Calculated properties

| crystal | case | functional | remark | result |
|---|---|---|---|---|
| surface reaction CH<sub>3</sub>CH<sub>2</sub>OH_ads → CH<sub>3</sub>CH<sub>2</sub>O_ads + H_ads on Mo(110) with 5.3 × 10¹⁴ cm⁻² of preadsorbed Br | slab area 1.12 × 10⁻¹⁴ cm² per cell | RPBE//rev-vdW-DF2 | the layer rearranges into a higher form than its reference, and a lower one may exist | activation barrier from the adsorbed reactant 0.76 eV; reverse activation barrier from the separately adsorbed products 1.49 eV; energy of the transition state less that on the clean surface, both relative to the gas 0.64 eV |
| gas-phase reaction Cr(CO)3 → Cr(CO)2 + CO | - | PBE0-D3(BJ) | a ground state's spin is unsure | Cr-C distance to the leaving ligand in the reactant 1.970 Å; total Wiberg-Mayer bond order to the leaving ligand 0.74; relaxed force constant of the bond that breaks 175 N/m; Bader charge on the leaving ligand in the reactant -0.31 e; electronic dissociation energy to unrelaxed fragments 152 kJ/mol |